Within HSE06 ΔSCF, a Zr atom (bonded to 1 H at 1.88 Å and 8 O at 2.11 to 2.62 Å; bonded to the added H; 4.0 Å into the orthorhombic Hf0.5Zr0.5O2 from the interface) at interstitial H (charge -1; 4.2 Å into the orthorhombic Hf0.5Zr0.5O2 from the interface) in a stack of o-Hf0.5Zr0.5O2(100) on a-SiO2 (remark: atoms' shifts narrowly missed their lab check; one small model of the interface; the alloy is an ordered stand-in) is found to have a Zr 3d XPS shift relative to the mean line of pristine orthorhombic Hf0.5Zr0.5O2 of -0.48 eV.